According to PET-OMAD-S (machine-learned potential), rock-salt silicon carbide has an energy relative to the R3m structure of 658.0 meV/atom.